Computed values

## C28H12F4N4O2S2 [No. 2]
r2SCAN+rVV10 results
mean Bader basin volume (C): 9.0 Å³
mean Bader basin volume (H): 6.3 Å³
mean Bader basin volume (O): 14.3 Å³
mean Bader basin volume (N): 22.4 Å³
mean Bader basin volume (S): 24.1 Å³
mean Bader basin volume (F): 14.4 Å³

## Ra2InTaO6 [No. 225]
r2SCAN shifted to the HSE06 gap results
refractive index at long wavelengths: 2.05
electronic permittivity: 4.19
refractive index at 589 nm: 2.09
Abbe number: 39
onset of direct absorption at 1 per μm: 5.94 eV
calculated onset above band gap: 0.29 eV

## KY(CN2)2 [Pbcn]
DFT-HSE06 results
calculated least direct gap: 5.15 eV
calculated band gap with spin-orbit coupling: 5.11 eV

## LuBr2Cl [No. 5]
r2SCAN + spin-orbit coupling results
r2SCAN gap with the coupling: 4.37 eV